With r²SCAN, we obtain for C on O's site next to Si on Hf's site in HfO2 (Pca21) (charge -2, at a 4-fold site of O, C1 symmetry) an average distance between the defect Si atom and 2 neighboring O atoms of 1.695 Å, a C-Si bond distance at the defect site of 1.847 Å and a total spin magnetic moment of 0 μB.